A neutral Ga vacancy defect ($\mathrm{Vac_{Ga}}$) in Hf$_6$RuGa$_2$ intermetallic (P$\bar{6}$2m, hexagonal) (27-atom simulation cell, with respect to the elemental phases) was studied in DFT (PBEsol), where its defect formation energy equals 3.29 eV.
A neutral Co vacancy defect ($\mathrm{Vac_{Co}}$) (site 1 of 2) in Hf$_4$IrCo$_3$ intermetallic (R$\bar{3}$m, rhombohedral) (32-atom simulation cell, with respect to the elemental phases) was studied in SevenNet-0 (machine-learned potential), where its defect formation energy equals 1.12 eV.
Within PET-MAD-S 1.6 (machine-learned potential), neutral antisite Ti on the Te sublattice ($\mathrm{Ti_{Te}}$) in titanium telluride (TiTe) (P4/nmm, tetragonal) (32-atom simulation cell, Ti-rich chemical potentials) (remark: doubtful: it includes the strain energy of another functional's geometry) is found to have a defect formation energy of 1.13 eV.
Neutral antisite Zn on the Ge sublattice ($\mathrm{Zn_{Ge}}$) (site 3 of 3) in calcium zinc gallium germanide (Ca$_2$Zn$_3$GaGe$_4$) (P$\bar{4}$m2, tetragonal) (30-atom simulation cell, with respect to the elemental phases) was studied in HSE06 hybrid DFT (remark: doubtful: it includes the strain energy of another functional's geometry), where its defect formation energy equals 0.40 eV.
Neutral N at an interstitial site ($\mathrm{N_{i}}$) in Mg$_{15}$Bi intermetallic (P$\bar{6}$m2, hexagonal) (32-atom simulation cell, Bi-rich chemical potentials) was studied in r2SCAN meta-GGA, where its defect formation energy equals -1.94 eV.
Within r2SCAN+D3(BJ), neutral antisite Se on the Al sublattice ($\mathrm{Se_{Al}}$) in indium aluminum selenide (InAlSe$_3$) (Cmc2$_1$, orthorhombic) (30-atom simulation cell, with respect to the elemental phases) is found to have a defect formation energy of 3.81 eV.
Within r2SCAN+rVV10, a neutral Ru vacancy defect ($\mathrm{Vac_{Ru}}$) in ruthenium nickel germanide (RuNiGe$_4$) (Fmmm, orthorhombic) (24-atom simulation cell, with respect to the elemental phases) is found to have a defect formation energy of 1.67 eV.
Within r2SCAN meta-GGA, a neutral Pt vacancy (next to 8 Fe and 4 Ni) in Fe3Pt2Ni3 (P4mm) (32-atom cell, from the pure elements) is found to have a defect formation energy of 2.82 eV.